Simulation summary

compound; space group; theory; result
NiY₈Se₄S₃; R-3m; r²SCAN; "⟨q_Bader⟩(Y) 1.71 e; ⟨q_Bader⟩(Ni) -2.45 e; ⟨q_Bader⟩(Se) -1.54 e; ⟨q_Bader⟩(S) -1.69 e"
VCs₂TeSe₂; C2/m; r2SCAN+rVV10; "⟨q_Bader⟩(Cs) 0.79 e; ⟨q_Bader⟩(V) 1.31 e; ⟨q_Bader⟩(Te) -0.92 e; ⟨q_Bader⟩(Se) -0.99 e"
MnCdTl₂F₆; Fm-3m; r2SCAN+U; "⟨q_Bader⟩(Tl) 0.88 e; ⟨q_Bader⟩(Cd) 1.48 e; ⟨q_Bader⟩(Mn) 1.66 e; ⟨q_Bader⟩(F) -0.82 e"
FeCrAs; F-43m; r²SCAN; "⟨q_Bader⟩(Cr) 0.83 e; ⟨q_Bader⟩(Fe) 0.00 e; ⟨q_Bader⟩(As) -0.83 e"
GaMgNaF₆; P-31c; r²SCAN; "⟨q_Bader⟩(Na) 0.92 e; ⟨q_Bader⟩(Mg) 1.79 e; ⟨q_Bader⟩(Ga) 2.19 e; ⟨q_Bader⟩(F) -0.82 e"
PtIBr₃; Cc; r2SCAN+rVV10; "⟨q_Bader⟩(Pt) 0.52 e; ⟨q_Bader⟩(I) 0.00 e; ⟨q_Bader⟩(Br) -0.17 e"
Mg₄GeS₆; Cc; r²SCAN; "⟨q_Bader⟩(Mg) 1.69 e; ⟨q_Bader⟩(Ge) 1.44 e; ⟨q_Bader⟩(S) -1.37 e"
TaHfBa₂S₆; R-3m; r²SCAN; "⟨q_Bader⟩(Ba) 1.58 e; ⟨q_Bader⟩(Hf) 2.11 e; ⟨q_Bader⟩(Ta) 2.04 e; ⟨q_Bader⟩(S) -1.22 e"
K4Y3PaS8; R-3m; r2SCAN+rVV10; "⟨q_Bader⟩(K) 0.80 e; ⟨q_Bader⟩(Y) 1.99 e; ⟨q_Bader⟩(Pa) 2.13 e; ⟨q_Bader⟩(S) -1.41 e"
Au₁₁CuSr; C2/m; r²SCAN; "⟨q_Bader⟩(Sr) 1.51 e; ⟨q_Bader⟩(Cu) 0.38 e; ⟨q_Bader⟩(Au) -0.17 e"
Mn2GeO4; Pbam; r2SCAN+U; "⟨q_Bader⟩(Mn) 1.51 e; ⟨q_Bader⟩(Ge) 2.49 e; ⟨q_Bader⟩(O) -1.38 e"
NiNbRbS₃; P2₁/m; r²SCAN; "⟨q_Bader⟩(Rb) 0.82 e; ⟨q_Bader⟩(Ni) 0.33 e; ⟨q_Bader⟩(Nb) 1.86 e; ⟨q_Bader⟩(S) -1.01 e"
Zr5Sn3P; P63/mcm; r²SCAN; "⟨q_Bader⟩(Zr) 1.25 e; ⟨q_Bader⟩(Sn) -1.55 e; ⟨q_Bader⟩(P) -1.62 e"
VNb₂C₂; C2/m; r²SCAN; "⟨q_Bader⟩(Nb) 1.43 e; ⟨q_Bader⟩(V) 0.93 e; ⟨q_Bader⟩(C) -1.89 e"
MoInBa₂O₆; I4/mmm; r2SCAN+U; "⟨q_Bader⟩(Ba) 1.59 e; ⟨q_Bader⟩(In) 1.99 e; ⟨q_Bader⟩(Mo) 2.64 e; ⟨q_Bader⟩(O) -1.30 e"
Au₁₄CrSb; Amm2; r²SCAN; "⟨q_Bader⟩(Cr) 0.95 e; ⟨q_Bader⟩(Au) -0.10 e; ⟨q_Bader⟩(Sb) 0.43 e"